{"compound": "orthorhombic CoNi", "space_group": "Pmma", "system": "partner: MgO(001)", "method": "DFT-PBEsol", "interfacial adhesion work W_adh with MgO(001) (GGA-PBEsol) [J/m²]": 1.78, "PBEsol-calculated adhesion-to-cohesion ratio for contact with MgO(001)": 0.30}